Formula, Space group, System, Theory, Remark, Result
Zn5O4F2, "Pnnm, no. 58", -, DFT-r2SCAN, -, atomic volume 11.5 Å³ per atom
Li4MoO5, C2/c, -, r²SCAN+U, -, ρ 3.35 g/cm³; energy above the convex hull of competing phases -77 meV/atom
Cu3S8, "R-3, no. 148", -, r²SCAN+rVV10, -, ⟨γ⟩_Wulff 0.36 J/m²; percentage area of the main crystallographic form in the equilibrium habit 56 %; ECS flatness 1; degree of elongation of the equilibrium particle shape 1.39; ECS sphericity 0.88; formation energy at a particle size of 5 nm -0.043 eV atom⁻¹
TmRhGa, "Pnma, no. 62", -, DFT-r2SCAN, -, ρ 10.44 g/cm³; energy above the convex hull of competing phases -52 meV/atom; N(EF) 0.52 per eV per atom
Ba24IrO(BO2)(BO3)7P7, "Cm, no. 8", -, DFT-r2SCAN, -, ρ 4.80 g/cm³; energy above the convex hull of competing phases 70 meV/atom; atomisation energy per atom 5.48 eV atom⁻¹
ZnAl16Sn7O32, Pm, -, r²SCANh, -, calculated Eg^SOC 4.46 eV; ρ 3.88 g/cm³; energy above the convex hull of competing phases 113 meV/atom
Ni4Pd2In2N, "I4/mmm, no. 139", -, DFT-r2SCAN, -, ρ 9.82 g/cm³; energy above the convex hull of competing phases 54 meV/atom; atomisation energy per atom 4.26 eV atom⁻¹; N(EF) 0.46 per eV per atom
Ag2TeCl6, "R-3, no. 148", -, r²SCAN+rVV10, -, ρ 4.11 g/cm³; energy above the convex hull of competing phases 21 meV/atom; atomisation energy per atom 2.58 eV atom⁻¹
HfTaSi2, P21/m, -, DFT-r2SCAN, -, total magnetic moment per atom 0.00 μ_B/atom
CsB3C2N2, P-6, -, DFT-r2SCAN, -, ρ 3.04 g/cm³; energy above the convex hull of competing phases -27 meV/atom; atomisation energy per atom 6.30 eV atom⁻¹
Nb11VB23H, "P1, no. 1", -, DFT-r2SCAN, -, total magnetic moment per atom 0.00 μ_B/atom
Pr2TeF4, "R-3m, no. 166", -, DFT-HSE06, 4f levels left out, calculated VBM–CBM gap 3.29 eV
MgZnBe3Se3S2, "Cmc2_1, no. 36", -, r²SCAN+rVV10, -, E_f -1.08 eV atom⁻¹
Ir9HgSn8Te2, "P-3m1, no. 164", -, DFT-r2SCAN, -, total magnetic moment per atom 0.00 μ_B/atom
K2NiC2, "P-3m1, no. 164", -, r²SCAN+rVV10, -, E_f 0.08 eV atom⁻¹
La3Ni2RuAl3 (11-20) surface, "P-62m, no. 189", no spin, DFT-r2SCAN, -, specific surface energy 1.11 J/m²
Ni17B8, "Fm-3m, no. 225", -, revTPSS, -, calculated VBM–CBM gap 0.00 eV
Ba3IrO6, "R-3c, no. 167", -, DFT-r2SCAN, -, bulk modulus 80 GPa
Pt2ZrAl (21-30) surface, "P6_3/mmc, no. 194", -, DFT-PBEsol, -, specific surface energy 2.16 J/m²
Lu21In6HfN28, R-3, (01-12) surface, DFT-r2SCAN, -, vacuum work function 3.08 eV
boron monosulfide (BS), "C2/m, no. 12", -, rev-vdW-DF2, -, sliding energy barrier 1.06 meV Å⁻²; interlayer slip barrier (harder-to-shear interface if there are two) 1.06 meV Å⁻²
Pd2HfGa (11-22) surface, "P6_3/mmc, no. 194", -, DFT-PBEsol, -, vacuum work function 4.18 eV
LiAs3O8, P21/c, -, r²SCAN+rVV10, -, atomic volume 8.9 Å³ per atom
Cd15SnGe8Si8P32, P-4, -, r²SCANh, -, total magnetic moment per atom 0.00 μ_B/atom